DFT results

crystal	space group	system	theory	remark	result
ordered In₀.₅GaAl₀.₅S₃	Cm	isolated sheet, 2-layer slab	revPBE+D3(BJ)	doubtful	electron affinity 5.17 eV
VNbSe4	P21/c	-	PBEsol	-	formation energy -0.65 eV/atom
Cr₂MgNiO₈	C2/m	-	MACE-MPA-0 (machine-learned potential)	-	transverse speed of sound in a polycrystal 3.347 km/s; elastic Debye temperature 475.9 K
face-centered cubic ruthenium(110) surface	-	film thickness 8.1 Å	SevenNet-0 (machine-learned potential)	-	surface energy 3.11 J/m2